First-principles data

- triclinic Pb4Cd2O4BrCl3 (P1, triclinic), biaxial ε∥ = -0.75%, (010) plane: r²SCAN+rVV10+SOC hole mass (harmonic mean over directions) 1.176 m_e
- hexagonal SiP2O7 (P6_3/m, hexagonal), biaxial ε∥ = -1%, (0001) plane: DFT-PBEsol hole mass (harmonic mean over directions) 1.869 m_e, energy relative to the unstrained cell 1.441 meV/atom, mean in-plane stress, positive in tension -1.485 GPa